Computed values

r2SCAN+rVV10//rev-vdW-DF2 predicts that RhCl(PF3)2* → Rh(PF3)2* + Cl* on Rh(211) precovered with 11.2 B/nm² (supercell area of 1.78 nm²) (remark: the same calculation in rev-vdW-DF2 missed its lab check on clean surfaces' barriers; the surface itself rearranges; a bond is so stretched that an adsorbate may be little more than its pieces; it may split as it lands; only an estimate, as no saddle converged; the slab's lower magnetic state isn't used) has an activation barrier relative to the adsorbed reactant of 0.23 eV.
HSE06 predicts that a N substitutional on O adjacent to a vacant Y site in cubic Y2O3 (Ia-3) (charge +1, spin 1/2, on the Y site with 6 O at a mean 2.28 Å, about C1 symmetry, nucleus: O with 4 Y at 2.23 to 2.33 Å, 3.14 Å from the atom with the most spin) has a smallest-magnitude principal value of the ¹⁷O hyperfine tensor of -0.79 MHz, an oxygen-17 hyperfine interaction tensor eigenvalue with the middle absolute value of -0.80 MHz, a principal component of A(¹⁷O) with the largest absolute value of -4.20 MHz and a core-polarization contribution to the ¹⁷O isotropic hyperfine coupling constant of 0.72 MHz.
HSE06 ΔSCF on r2SCAN+rVV10 geometries gives a surface N atom (bonded to 2 H and Si, and to C of the adsorbate; donating an H bond to N; 0.5 Å below the adsorbate-free surface's top heavy atom) beside intact adsorbed hexafluoroacetylacetone (enol) on non-crystalline Si2N2O with 1.7 NH2, 3.4 OH and 3.4 NH terminations per nm² (adsorbed at a surface density of 0.85 × 10¹⁴ per cm²) (remark: its lab check passed, but had no case like this; one small patch, and a learned potential made the glass; the surface is metastable, as it has a lower form; at best metastable, as a reacted form is lower) an EB(N 1s) (adsorbate-free surface E_vac = 0, calibrated to one experimental line) of 405.86 eV and a N 1s core-level shift with respect to the substrate line of 3.60 eV.
HSE06 gives a Rh substitutional on Si in beta-Si3N4 (charge -2, spin 3/2, about Cs symmetry, nucleus: Rh with 4 N at 2.00 to 2.07 Å, part of the defect and with the most spin) a ∫(ρ↑ − ρ↓) dV over the atom's Voronoi cell of 2.100 electrons, a net s-electron spin within the atom's projector augmented-wave sphere of 0.007 electrons, a net p-electron spin within the atom's projector augmented-wave sphere of 0.067 electrons, a Nd↑ − Nd↓ in the atom's PAW sphere of 1.877 electrons and a f-electron spin density integrated over the atomic PAW sphere of 0.001 electrons.
r2SCAN predicts that a Zr substitutional on Si adjacent to Li in an interstitial position in quartz (SiO2) (P3221) (overall spin moment 1 μB when the defect charge is 0, 0 μB when it is -1) (remark: such values missed their lab check) has a ΔE_rel at q = 0, initial geometry q = -1 of 3.37 eV.
ωB97M-V//ωB97X-D3(BJ) gives the Ta(NH2)3Br2···NH3 precursor complex on the gas-phase protolysis pathway to Ta(NH2)4Br + HBr (in the singlet electronic state) (remark: not checked against measurements) a relative enthalpy ΔH at 298 K (isolated reactants taken as zero) of -87.1 kJ mol⁻¹.
r2SCAN on r2SCAN+rVV10 geometries gives a surface O atom (bonded to H and 2 Zn; donating an H bond to O; 0.2 Å above the adsorbate-free surface's top heavy atom) beside intact adsorbed H2S on hydroxylated w-ZnO(0001) with a bridging OH coverage of 5.6 nm⁻² (adsorbed at a surface density of 0.92 × 10¹⁴ per cm²) (remark: the slab has an unscreened polarization field; at best metastable, as a reacted form is lower; a bond of the surface opens) a ground-state QTAIM charge of O of -1.32 e and a final-state partial charge on O from Bader analysis, including the charge of the core hole of -0.83 e.
PBE0-D3(BJ)//ωB97X-D3(BJ) gives the gas-phase ligand exchange MoCp2Cl2 + AlCl3 → MoCpCl3 + AlCpCl2 (remark: not checked against measurements; one step's saddle wasn't found in DFT) a TS enthalpy at 298 K vs. separated reactants (triplet path, step 1 of 2) of 36.8 kJ mol⁻¹.
r2SCAN gives a Zn atom (bonded to 4 O; 2.82 Å from the defect) at interstitial H (charge -1; as a hydroxyl; nearest metals In at 2.5 Å, In at 2.5 Å, In at 2.7 Å, Zn at 2.8 Å and In at 2.9 Å) in a-InZnO (In:Zn = 1:1) (remark: not checked against measurements; a learned potential made the glass; it may ionize in a larger cell; metals trap two of the electrons, and in HSE06 such forms are almost never as stable as charge +1; without the cell's charged background, about 0.2 eV higher per unit of positive charge; with the core hole its sign may differ) a Zn 1s binding energy shift without final-state effects, relative to the Zn average in the defect-free film of 0.41 eV and a ΔEB(Zn 1s, initial state) with respect to the same site in the defect-free cell of 0.39 eV.
RPBE//rev-vdW-DF2 predicts that *AlH(CH3)2 + *NiCl2 → *AlH(CH3)2Cl + *NiCl on Al-terminated Ni2Al3(10-11) (remark: this method puts whole depositions too far uphill) has a ΔE of reaction with adsorbates at infinite separation of -0.05 eV.
LAK on r2SCAN geometries predicts that an O atom (bonded to 2 Ga and 1 Zn; to 1 In, 2 Ga and 1 Zn without the defect; 3.89 Å from the defect) at an O vacancy holding one H (charge -1; as H on metal; the missing O was bonded to 1 In, 1 Ga and 2 Zn; nearest metals Zn at 1.9 Å, Zn at 2.0 Å, Ga at 2.2 Å, In at 2.2 Å and Ga at 3.4 Å) in amorphous In-Ga-Zn oxide (In:Ga:Zn = 1:4:1) (remark: such values missed their lab check; a learned potential made the glass; metals trap two of the electrons, and in HSE06 such forms are almost never as stable as charge +1; includes a lasting rearrangement of the glass; the sign means little, as η is near 1) has a ¹⁷O quadrupole coupling C_Q (eQV_zz/h) of 3.55 MHz.
HSE06 on r2SCAN geometries predicts that the recoil ejection of GaF from the surface of rearranged form of amorphous InGaZnO4 with OH, then modified (OH replaced by F: 6.9 per nm²) (kick along the outward normal to the group GaF as a whole with ligands that it shared with its neighbours, which has 3 Ga-O, 1 Ga-F and 1 F-In bonds to the surface and whose Ga lies 1.70 Å below the highest atom, 1.16 nm² cell at 0 K) (remark: not checked against measurements; a learned potential made the glass) has an unrelaxed removal energy of neutral GaF (all atoms fixed) of 9.38 eV.